r²SCAN+rVV10 run on monoclinic Sn2GeS4 (Cm) finished: ΔHf = -0.39 eV/atom
r²SCAN + spin-orbit coupling run on hexagonal Ba4Sb2O9 (P63/m) finished: SOC-corrected r2SCAN band gap = 3.95 eV
r2SCAN run on orthorhombic BaZnP14 (Pnma) finished: convex hull distance ΔE_hull = 0.0 meV/atom, cohesive energy per atom = 3.48 eV/atom, density = 3.06 g/cm^3
r²SCAN shifted to the HSE06 gap run on monoclinic Ag2MoO5 (C2/c) finished: refractive index in the long-wavelength limit = 3.23, optical dielectric constant = 10.4, n(589 nm) = 2.52, birefringence Δn at long wavelengths = 1.569, optical anisotropy Δn (589 nm) = 1.598, direct-transition absorption onset at α = 1 × 10⁴ cm⁻¹ = 1.01 eV
HSE06 run on orthorhombic La(SeO3)Cl (Pnma) finished: calculated band-gap energy = 6.09 eV
r2SCAN run on tetragonal Co4PdIn5 (P4/mmm) finished: average net Bader charge per Co atom = -0.28 e, average net Bader charge per Pd atom = -0.60 e, average net Bader charge per In atom = 0.34 e
r2SCAN run on cubic SrPtAl (P213) finished: nearest-neighbour bond length d(Pt–Al) = 2.44 Å, nearest-neighbour bond length d(Sr–Pt) = 3.11 Å
r2SCAN run on tetragonal HfRh7As2 (I4/mmm) finished: N(EF) including spin-orbit coupling = 0.66 per eV per atom